Within HSE06 ΔSCF on r2SCAN+rVV10 geometries, an F atom (bonded to C; one of 6 alike) of intact adsorbed hexafluoroacetylacetone (enol) on bare (0001) β-Si₃N₄ (coverage = 0.67/nm2) (remark: its lab check passed, but had no case like this; the surface is metastable, as it has a lower form; at best metastable, as a reacted form is lower) is found to have a BE(F 1s) relative to E_vac of the surface prior to adsorption (single-line experimental calibration) of 693.51 eV.
Within PBEsol ΔSCF on r2SCAN+rVV10 geometries, an F atom (bonded to C, and to Hf of the surface; one of 2 alike) of intact adsorbed CHF3 on bare monoclinic HfO2(001) (coverage 0.95 per nm²) (remark: its lab check passed, but had no case like this; the surface is metastable, as it has a lower form; a bond of the surface opens) is found to have a BE(F 1s) relative to E_vac of the surface prior to adsorption (single-line experimental calibration) of 694.79 eV.
Within r2SCAN ΔSCF on r2SCAN+rVV10 geometries, an F atom (bonded to Ge of the surface) of reacted NF3 (split into FN (on Ge and Si), F (on Si) and F (on Ge)) on clean, dimerized Si₀.₅Ge₀.₅(100) with p(2x2) dimer buckling (coverage = 0.82/nm2) (remark: one random arrangement of the alloy; other products may be lower) is found to have a BE(F 1s) relative to E_vac of the surface prior to adsorption (single-line experimental calibration) of 689.23 eV.
An F atom (in CF2; bonded to C; one of 2 alike) of reacted CF2 (inserted into a surface Si-Si bond) on Si(100)-(2×1), with one F on each dimer atom (coverage 0.85 per nm²) was studied in PBEsol ΔSCF on r2SCAN+rVV10 geometries (remark: other products may be lower), where its BE(F 1s) relative to E_vac of the surface prior to adsorption (single-line experimental calibration) equals 692.11 eV.